DFT results

Within r2SCAN + T-matrix and Boltzmann transport, O on C's site in 4H-SiC (P63mc) (4H polytype, hexagonal (h) C site, charge +2, no free-carrier scattering, 1e20 defects/cm³, averaged over directions) (remark: this method missed its lab check on dopants that give free carriers; the defect's scattering is probably a little low) is found to have a lattice thermal conductivity κL at 200 K of 426 W/m·K, a lattice thermal conductivity κL at 400 K of 171 W/m·K and a lattice thermal conductivity κL at 600 K of 112 W/m·K.